Computed values

Crystal; Space group; System; Method; Remark; Result
diniobium nitride; P-31m, #162; K_Nb; DFT-r2SCAN; not checked against measurements; solution energy of K relative to bulk K and bulk Nb 5.28 eV
glassy Nb2O5; -; one triplet O2 molecule, at one cell's lowest site, centred 2.83 Å from the nearest atom of the undisturbed glass, closest contact O to Nb 2.82 Å; PBE0-D3(BJ) on r²SCAN+rVV10 geometries; "not checked against measurements; a learned potential made the glass; the search can miss sites where the gas takes an electron or reacts"; solution energy E_sol (gas-phase reference, negative = bound) -0.25 eV
zirconium disilicide; Cmcm, #63; Sb_Si, the lowest of the inequivalent sites, rich limits set by the pure elements or spontaneous vacancies, ignoring other compounds; DFT-r2SCAN; not checked against measurements; "defect formation energy of dissolved Sb, Zr-rich chemical potentials, bulk Sb reference 0.02 eV; defect formation energy of dissolved Sb, Si-rich chemical potentials, bulk Sb reference 0.81 eV"
trimolybdenum silicide; Pm-3n, #223; Cl_i, most stable site, Cl next to 1 Si and 3 Mo, Cl taken from HCl with release of H2; DFT-r2SCAN; not checked against measurements; "solution energy without ZPE correction 8.61 eV; heat of solution with zero-point correction 8.63 eV"
trinickel silicide; Pm-3m, #221; Co_Si; PBEsol on r²SCAN geometries; not checked against measurements; solution energy of Co relative to bulk Co and bulk Si 2.77 eV
MoP; P-6m2; interstitial Pd; DFT-r2SCAN; not checked against measurements; Pd defect formation energy (reference: elemental bulk Pd) 5.12 eV
niobium nitride (Nb4N3); I4/mmm, #139; Bi_Nb, the lowest of the inequivalent sites, rich limits set by the pure elements or spontaneous vacancies, ignoring other compounds; optB86b-vdW on r²SCAN geometries; not checked against measurements; "defect formation energy of dissolved Bi, Nb-rich chemical potentials, bulk Bi reference 5.74 eV; defect formation energy of dissolved Bi, N-rich chemical potentials, bulk Bi reference 3.73 eV"
glassy ZrSiO4; -; one triplet O2 molecule, at one cell's lowest site, centred 2.42 Å from the nearest atom of the undisturbed glass, closest contact O to O 2.60 Å; PBE0-D3(BJ) on r²SCAN+rVV10 geometries; "not checked against measurements; a learned potential made the glass; the search can miss sites where the gas takes an electron or reacts"; solution energy E_sol (gas-phase reference, negative = bound) 0.19 eV
titanium disilicide; Cmcm, #63; Ir_Si, the lowest of the inequivalent sites, rich limits set by the pure elements or spontaneous vacancies, ignoring other compounds; DFT-r2SCAN; not checked against measurements; "defect formation energy of dissolved Ir, Ti-rich chemical potentials, bulk Ir reference -1.31 eV; defect formation energy of dissolved Ir, Si-rich chemical potentials, bulk Ir reference -0.60 eV"
tungsten mononitride; Pm-3m, #221; Ca_W, rich limits set by the pure elements or spontaneous vacancies, ignoring other compounds; PBEsol on r²SCAN geometries; not checked against measurements; "defect formation energy of dissolved Ca, W-rich chemical potentials, bulk Ca reference 2.70 eV; defect formation energy of dissolved Ca, N-rich chemical potentials, bulk Ca reference 1.61 eV"
dinickel silicide; Pnma, #62; Ru_Ni, the lowest of the inequivalent sites; RPBE on r²SCAN geometries; not checked against measurements; solution energy of Ru relative to bulk Ru and bulk Ni 0.05 eV
added Al atom in a-La2Hf2O7; -; charge +3, Fermi level at mid-gap, mean over cells' lowest sites; DFT-r2SCAN; "not checked against measurements; a learned potential made the glass"; "formation energy in the Al-rich limit (bulk Al reference) -3.54 eV; incorporation energy relative to an isolated Al atom -7.13 eV"
amorphous MgAl2O4; -; one H2O molecule, at one cell's lowest site, centred 1.85 Å from the nearest atom of the undisturbed glass, closest contact H to O 1.48 Å; r²SCAN+rVV10; "not checked against measurements; a learned potential made the glass; bonds of the glass change; for the intact gas, which may also react with the glass"; "solution energy E_sol (gas-phase reference, negative = bound) -0.29 eV; zero-point energy correction to the solution energy 0.14 eV"
iridium monosilicide; Pnma, #62; P_i, most stable site, P taken from PH3 with release of H2; r²SCAN+rVV10 on rescaled r²SCAN geometries; "not checked against measurements; the lowest interstitial has a host atom off its site, which may take a high barrier to reach; in the undisturbed crystal it would dissolve less, bind to vacancies more strongly and perhaps move faster"; "solution energy without ZPE correction 1.84 eV; zero-point-corrected dissolution energy (zero-point term from r²SCAN) 1.67 eV"
amorphous Y2Si2O7; -; one H2O molecule, at one cell's lowest site, centred 2.37 Å from the nearest atom of the undisturbed glass, closest contact H to O 1.75 Å; r²SCAN+rVV10; "not checked against measurements; a learned potential made the glass; for the intact gas, which may also react with the glass"; "solution energy E_sol (gas-phase reference, negative = bound) -1.11 eV; zero-point energy correction to the solution energy 0.13 eV"
NbAl3; I4/mmm; Ni on Al's site, the lowest of the inequivalent sites; DFT-r2SCAN; not checked against measurements; solution energy of Ni relative to bulk Ni and bulk Al 0.61 eV
interstitial Ti solute atom in hydrogenated amorphous silicon carbonitride SiCN:H (39% H); -; charge +2, Fermi level at mid-gap, mean over cells' lowest sites; DD-PBE0 on r²SCAN geometries; "not checked against measurements; the glass is a bond-switching model; the glass settled further in some cells; this method may prefer other sites"; incorporation energy relative to an isolated Ti atom -2.51 eV
amorphous SiOₓ with x = 1.75 (modelled as Si40O70); -; one HF molecule, at one cell's lowest site, centred 2.57 Å from the nearest atom of the undisturbed glass, closest contact H to O 1.64 Å; rev-vdW-DF2 on r²SCAN+rVV10 geometries; "not checked against measurements; the glass is a bond-switching model"; solution energy E_sol (gas-phase reference, negative = bound) -0.45 eV
ruthenium aluminide; Pm-3m, #221; Br_i, most stable site, Br next to 2 Al and 4 Ru, host Al displaced off the lattice sites, Br taken from HBr with release of H2; PBEsol on rescaled r²SCAN geometries; "not checked against measurements; the small cell strains the interstitial, raising its energy"; "solution energy without ZPE correction 7.10 eV; zero-point-corrected dissolution energy (zero-point term from r²SCAN) 7.12 eV"
added Sb atom in a-W4N; -; relaxed from the largest voids, mean over sites; PBEsol on r²SCAN geometries; "not checked against measurements; a learned potential made the glass"; formation energy in the Sb-rich limit (bulk Sb reference) 1.60 eV
an extra Ir atom in amorphous sp²-bonded BN; -; charge -1, Fermi level at mid-gap, mean over cells' lowest sites; HSE06 on r²SCAN geometries; "not checked against measurements; the glass is a bond-switching model; the glass settled further in some cells"; incorporation energy relative to an isolated Ir atom -4.14 eV
Ni2Al3; P-3m1, No. 164; Bi atom occupying an Al lattice site, most stable of the symmetry-inequivalent sites; RPBE on r²SCAN geometries; not checked against measurements; solution energy of Bi relative to bulk Bi and bulk Al 1.96 eV
Ta2C; P-3m1; Ir on Ta's site, rich limits set by the pure elements or spontaneous vacancies, ignoring other compounds; RPBE on r²SCAN geometries; not checked against measurements; "defect formation energy of dissolved Ir, Ta-rich chemical potentials, bulk Ir reference 1.81 eV; defect formation energy of dissolved Ir, C-rich chemical potentials, bulk Ir reference 0.82 eV"
niobium monocarbide; Fm-3m, #225; O bound to the Nb vacancy, O next to 5 Nb, host C displaced off the lattice sites, including the vacancy's formation, O taken from H2O with release of H2, removed Nb referred to the pure element; DFT-r2SCAN; "not checked against measurements; the defect's cell may have distorted, which slightly raises its energy"; "solution energy without ZPE correction 4.63 eV; heat of solution with zero-point correction 4.39 eV"